Simulation summary

When Co₂AlRu₃Cu₂ (space group I4mm, No. 107) is calculated with r2SCAN (remark: doubtful: the cell and its end members may not have kept one structure), the mixing enthalpy with respect to P4/mmm CoRu₂Cu and P4/mmm CoAl₂Cu is -63.08 meV per atom.
When potassium fluoride (KF) (space group Fm3̄m, No. 225) (-0.8% biaxial strain in the (111) plane) is calculated with PBEsol, the lowest zone-centre optic mode frequency (negative when imaginary) is 186.8 1/cm.
When CaMg₃Te₄ (space group Pm3̄m, No. 221) is calculated with r2SCAN, the electron effective mass m* is 0.23 m0.
When SrCdS2O8 (space group R-3) is calculated with r2SCAN, the mass per unit volume is 4.322 g/cm³, the mean NN distance is 1.659 Å, the a-axis length is 4.911 Å, the c is 21.64 Å and the mean bond length between the Cd site and its 6 nearest neighbours is 2.304 Å.
When LaFBr₂ (space group P6₃/mmc, No. 194) (+0.75% uniaxial strain along [11-20]) is calculated with PBEsol+D3(BJ) (remark: doubtful: it relaxed to a cell whose proportions differ from the given one's by over 8%), the total energy per atom referenced to zero strain is 0.353 meV per atom and the uniaxial normal stress (compression negative) is 0.601 GPa.
We ran PBEsol on TiGaSi (space group Cmcm) (+1.2% biaxial strain in the (001) plane) and found that its lowest zone-centre optic mode frequency (negative when imaginary) is 104.7 1/cm.
We ran r2SCAN on LuCo3B2 (space group P6/mmm) and found that its c-axis resistivity scaling figure of merit (ρ_0λ) is 4.660 10⁻¹⁶ Ω m².
We ran PBEsol on 33R-carborundum (+1% biaxial strain in the (11-20) plane) and found that its relative change in the (112̄0) interplanar spacing is -0.326 %.
When Ca₂SSe (space group R3̄m, No. 166) is calculated with PBEsol+D3(BJ), the volume is 23 Å³/atom.
We ran HSE06 on Ba₂SeH₂ (space group I4/mmm, No. 139) (-0.5% biaxial strain in the (100) plane) and found that its c is 13.77 Å, its mass per unit volume is 4.910 g/cm³, its mean NN distance is 2.797 Å, its distance from barium to the closest atom in its first coordination shell is 2.625 Å, its distance from Ba to its farthest first-shell neighbor is 2.630 Å and its relative change in the (100) interplanar spacing is 0.189 %.
When HgZnSn₂Sb₄ (space group I4̄, No. 82) is calculated with LDA, the enthalpy of formation is 0.1 eV per atom.
When ZnGaNO (space group Pmc21) (on the lattice of ZnAlNO) is calculated with r2SCAN, the mean NN distance is 1.889 Å and the mean bond length between the Ga site and its 4 nearest neighbours is 1.879 Å.
When IBr (space group P21/c) is calculated with MACE-MPA-0+D3(BJ) (machine-learned potential), the enthalpy of formation is -0.5 eV per atom. In experiments on IBr (Cmc21), the formation enthalpy is -10.5 kJ/mol (298 K).
When Mg6AgGa2 (space group P-62m) is calculated with r2SCAN (remark: doubtful: the k-mesh, or the interpolation on it, may be too coarse), the a-axis length is 7.925 Å and the c is 3.239 Å.
We ran HSE06 on HgBiAs (space group R3m, No. 160) and found that its theoretical band gap is 0.0 eV.
When LaSb₂B₂N (space group I4/mmm, No. 139) is calculated with PET-OMAD-S (machine-learned potential), the elastic stiffness constant C11 is 77.53 GPa, the elastic stiffness constant C12 is 72.06 GPa, the elastic stiffness constant C13 is 63.92 GPa, the elastic stiffness constant C33 is 158.0 GPa and the elastic stiffness constant C44 is 29.46 GPa.
We ran MS0 on WRu3 (space group P63/mmc) and found that its N(E) within ~0.2 eV of E_F is 1.012 states/eV per atom.
When ZrMo2O8 (space group C2/c) (-1% uniaxial strain along [100]) is calculated with PBEsol, the total energy per atom referenced to zero strain is 0.360 meV per atom and the uniaxial normal stress (compression negative) is -0.831 GPa.
We ran TM on TaVIr2O8 (space group Immm) and found that its net spin moment is 0.1 μB per atom.
When ZnCdC₂N₄ (space group P2/m, No. 10) is calculated with HSE06, the theoretical band gap is 3.3 eV.
We ran PBEsol on WNi3In2 (space group P4/mmm) and found that its lowest zone-centre optic mode frequency (negative when imaginary) is 79.92 1/cm.
When Rb3YI6 (space group R-3) is calculated with HLE16 (remark: doubtful), the electron effective mass m* is 8.22 m0.
When KHCl2 (space group I4/mcm) is calculated with PBEsol, the theoretical band gap is 5.5 eV.
We ran r2SCAN on SnPbGe₃Si₃ (space group Pm, No. 6) (-1% biaxial strain in the (001) plane) and found that its N(E) within ~0.2 eV of E_F is 0.042 states/eV per atom, its total energy per atom referenced to zero strain is 2.327 meV per atom and its mean in-plane stress σ_∥ (positive = tensile) is -1.476 GPa.